Computed values

Nb substituting for Si ($\mathrm{Nb_{Si}}$) in 3C-SiC (q = +1) was studied in DFT-r2SCAN, where its on-site IFC of Nb (isotropic) equals 30.1 eV/Å².
Within DFT-HSE06, substitutional Nb ($\mathrm{Nb_{C}}$) in diamond (C) (net charge +1, off-centre Nb in the optimised geometry) (remark: from a small supercell, whose images affect the defect strongly) is found to have an on-site spring constant k$_{min}$ of niobium in the most compliant direction of 34.5 eV/Å², an intermediate principal on-site spring constant k$_{mid}$ of niobium of 71.0 eV/Å² and a Nb self-force constant along the stiffest principal axis of 71.0 eV/Å².
Nb substituting for Si ($\mathrm{Nb_{Si}}$) in zinc-blende Ge$_{0.5}$Si$_{0.5}$ (ordered approximant, q = -1 defect with 2 unpaired e⁻) was studied in DFT-r2SCAN, where its on-site IFC of Nb (isotropic) equals 14.1 eV/Å².
Within DFT-r2SCAN, Nb substituting for In ($\mathrm{Nb_{In}}$) in c-In$_{2}$O$_{3}$ (In site with C2 symmetry, charge state +2) is found to have an on-site spring constant k$_{min}$ of niobium in the most compliant direction of 26.7 eV/Å², an intermediate principal on-site spring constant k$_{mid}$ of niobium of 29.0 eV/Å² and a Nb self-force constant along the stiffest principal axis of 30.5 eV/Å².